DFT results

Compound  Space group  System  Method  Remark  Result
dissociation of adsorbed SiH₃CH₃ into adsorbed CH₃ and SiH₃ on the Si-terminated (112) surface of tetragonal WSi₂ carrying 12.9 O atoms per nm²  -  surface cell area 1.24 nm²  harmonic transition-state theory on rev-vdW-DF2  this method missed its lab check on clean surfaces' barriers; the surface itself rearranges; the layer rearranges into a higher form than its reference, and a lower one may exist; may include a further rebuilding of the surface  log10(kf/s⁻¹) at 200 °C -25.2; log10(kf/s⁻¹) at 300 °C -18.7; log10(kf/s⁻¹) at 400 °C -14.2; log10 of the reverse rate constant in s⁻¹ at 300 °C, per site at unit coverages -17.2; log10 γ (reaction probability per gas-phase collision with the surface, no blocking by the layer, 300 °C) -29.8
In-Ga-O in the amorphous phase (In:Ga at. ratio 1:2)  -  O atom (neighbours In at 1.99 Å (which has 4 O), In at 2.02 Å (5 O), Ga at 2.05 Å (5 O); 2.85 Å from the defect) at an O vacancy (charge +2; the missing O was bonded to 1 In and 2 Ga; nearest metals Ga at 2.4 Å, In at 2.5 Å, Ga at 2.5 Å, In at 3.1 Å and Ga at 3.6 Å)  LAK on r2SCAN geometries  such values missed their lab check; a learned potential made the glass; includes a lasting rearrangement of the glass  nuclear quadrupole coupling constant C_Q of ¹⁷O 4.83 MHz; EFG asymmetry parameter η 0.59
gas-phase formation of IrF₄I₂ and HF from IrF₅I and HI by protonolysis  -  -  PW6B95-D3(BJ)//ωB97X-D3(BJ)  the same calculation in ωB97M-V missed its lab check on transition metals' reaction enthalpies; a species has a lower, rearranged form; strong spin-orbit coupling is left out  enthalpy of reaction at 298 K -105.9 kJ/mol
the reaction Co(iPr-amd)2* → Co(CH3CH(CH2)NC(CH3)NCH(CH3)CH3)(iPr-amd)* + H* on Co/Si-terminated CoSi(100) precovered with 2.6 CH3 per nm²  -  1.56 nm² cell, iPr-amd: N,N'-diisopropylacetamidinate  RPBE//rev-vdW-DF2  the clean surface was searched harder than the layer; may be bound too weakly, as this method favours another spin  ΔEa,app (covered − clean), with gas-phase reference states 2.07 eV
single Cu adatom at an A step (with a square microfacet) of Hf(0001)  -  -  transition-state theory on r2SCAN+rVV10 with PBEsol's prefactor  this method missed its lab check on barriers; the slab's magnetism may be an artefact; the prefactor is assumed, and may be tenfold off  exchange rate per path for step descent at 25 °C 0.0013 s⁻¹; exchange rate per path for step descent at 100 °C 1.4 s⁻¹; exchange rate per path for step descent at 250 °C 4300 s⁻¹; exchange rate per path for step descent at 400 °C 370000 s⁻¹
bare hexagonal La₂O₃(0001) surface  -  F atom (bonded to 3 La of the surface; F-surface La 2.45 to 2.60 Å; one of 2 alike) of reacted NF3 (split into NO (with O from the slab, on La and O) and 3 × F (on La)), adsorbed at a surface density of 0.83 × 10¹⁴ per cm²  r2SCAN on r2SCAN+rVV10 geometries  other products may be lower  ground-state Bader charge of F -0.82 e; range of initial-state F 1s core-level shifts among like atoms (max − min) 0.07 eV
H-saturated Ge(100)-2×1 (two H per dimer, one on each Ge)  -  band of the N-C stretch of CH2 bonded to C and N (mixed with the C-C stretch of CH3 bonded to C; the lower in wavenumber of 2 such; one mode per cell) at the reacting site after the step Ge-H* + Hf(NEtMe)4 → Ge-NEtMe* + HfH(NEtMe)3, cell area 1.3 nm²  rev-vdW-DF2  the product may have lower forms  ν̃_harm 860 cm-1
TiO₂-terminated (001) surface of tetragonal SrTiO₃, bare before adsorbing 2.5 HF per nm²  -  1.21 nm² surface cell  r2SCAN+rVV10  a rebuilt layer, which a real surface needn't reach; from a provisional projection  avg. ICOHP (Ti–O back bonds, intact), before modification, surface Ti binding 2 added F -4.86 eV; avg. ICOHP (Ti–O back bonds, intact), after modification, surface Ti bound to 2 added F -4.87 eV
amorphous-phase In₂O₃  -  In atom (bonded to 5 O; 2.72 Å from the defect) at interstitial H (charge -1; as a hydroxyl; nearest metals In at 2.6 Å, In at 2.7 Å, In at 2.7 Å, In at 2.8 Å and In at 2.9 Å)  LAK on r2SCAN geometries  such values missed their lab check, which had only other elements; a learned potential made the glass; it may ionize in a larger cell; metals trap two of the electrons, and in HSE06 such forms are almost never as stable as charge +1; includes a lasting rearrangement of the glass  ¹¹⁵In nuclear quadrupole coupling constant (C_Q) -192 MHz
Al(CH₃)₂Cl/Al-terminated Al₃Ti(110) with an Cl precoverage of 10.0 nm⁻²  -  surface cell area 1.4 nm²  RPBE//rev-vdW-DF2  the same calculation in rev-vdW-DF2 missed its lab check on clean surfaces; the surface itself rearranges; the layer rearranges into a lower form than its reference; an adsorbed state may be short-lived; may include a further rebuilding of the surface  energy of adsorption (negative = exothermic) 4.66 eV
wurtzite aluminum nitride  -  Tc on the Al site, total spin moment of 5 μB in the -1 charge state and 4 μB in the -2 charge state  DD-r2SCAN + one-dimensional multiphonon theory with HSE06 coupling  such values missed their lab check badly, and real capture can be far faster  direct MPE electron capture cross section at 300 K (initial charge -1) 5.2e-17 cm²
Cu  Fm-3m  Mn-O pair (Mn on Cu's site and interstitial O), 108-site supercell  PBEsol on rescaled r2SCAN geometries  not checked against measurements  E_bind for the most energetically favourable geometry found (positive if bound) 0.531 eV